{"compound": "Mg6SeO5", "space_group": "No. 157", "method": "GGA-PBEsol", "highest zone-centre vibration of the computed cell [cm⁻¹]": 591.6, "energy of mixing from MgSe and MgO in the P63mc structure [meV/atom]": 59.25}
{"compound": "TiNi2Ga", "space_group": "No. 123", "method": "DFT-LDA", "density of states within about 0.2 eV of the Fermi level [states/eV per atom]": 0.801, "mean Fermi velocity [10⁵ m/s]": 2.666}
{"compound": "In5AlP4Sb2", "space_group": "No. 156", "system": "-0.75% [1-100] uniaxial strain", "method": "r²SCAN", "volume [Å³ per atom]": 27.7}
{"compound": "CsKCd2P2", "space_group": "No. 164", "method": "GGA-PBEsol", "remark": "without LO-TO splitting", "highest zone-center phonon frequency [cm⁻¹]": 275}
{"compound": "cubic boron nitride", "system": "ε_biax = +1% in the (111) plane, all other strains zero", "method": "r²SCAN", "energy relative to the unstrained cell [meV/atom]": 3.608, "mean in-plane stress, positive in tension [GPa]": 10.40}
{"compound": "Rb2CdZnF6", "space_group": "No. 225", "method": "r²SCAN", "mean electron effective mass [electron masses]": 0.45}
{"compound": "In4Ga2Sb5As", "space_group": "No. 156", "method": "PET-OMat-S (machine-learned potential)", "lowest optical phonon at the zone centre (negative if imaginary) [cm⁻¹]": 21.68, "mean lattice thermal conductivity at 300 K [W/(m K)]": 6.407, "lattice thermal conductivity across the c axis at 300 K [W/(m K)]": 6.833, "lattice thermal conductivity along the c axis at 300 K [W/(m K)]": 5.556, "mean lattice thermal conductivity at 300 K with a single isotope of each element [W/(m K)]": 6.441}
{"compound": "GaAl3PN2As", "space_group": "Pm", "method": "GGA-PBEsol", "volume [Å³ per atom]": 15.3}
{"compound": "Fe2Co3Ge", "space_group": "No. 164", "method": "DFT-LDA", "density of states within about 0.2 eV of the Fermi level [states/eV per atom]": 0.788, "spin polarisation near the Fermi level [%]": -54.39, "largest spin moment on one atom [μB]": 2.949}
{"compound": "ZrV4Mo3", "space_group": "No. 123", "method": "PET-OMat-S (machine-learned potential)", "formation energy [eV per atom]": 0.00}
{"compound": "PbRuTeO6", "space_group": "No. 149", "system": "external pressure of 5 GPa", "method": "vdW-DF2", "volume [Å³ per atom]": 14.5}
{"compound": "Ti2Si3C5", "space_group": "No. 156", "system": "fixed W2Si3C5 cell", "method": "MACE-MPA-0 (machine-learned potential)", "lowest optical phonon at the zone centre (negative if imaginary) [cm⁻¹]": 88.51}